compound	space group	case	theory	remark	surface energy γ [J/m2]
N<sub>3</sub>ScTi<sub>2</sub> (010)	Immm	4.3 Å thick film	r2SCAN	-	1.49
NTi<sub>3</sub>Zn<sub>2</sub> (001)	P4<sub>1</sub>32	6.8 Å thick film	HISS	doubtful: it includes the strain energy of another functional's geometry	2.21
Al<sub>3</sub>CuGe<sub>2</sub>Mg<sub>3</sub> (10-10)	P-62m	17.4 Å thick film	r2SCAN	-	0.83
HfN<sub>5</sub>NbZr<sub>3</sub> (010)	Imm2	4.5 Å thick film	PBEsol	-	1.61